Simulation summary

We ran r2SCAN on r2SCAN+rVV10 geometries on the reaction Ge-Se + HF → Ge-F + H-Se of one molecule with one Ge-Se bond in amorphous GeSe (at one 2.4 Å bond picked for a low product, with the attacked Ge bonded to 4 Se, and the leaving Se to 2 Ge at an angle of 94° to the bond) (remark: not checked against measurements; a learned potential made the glass) and found that its ΔE(free molecule + empty glass → pre-reaction complex) is -0.05 eV.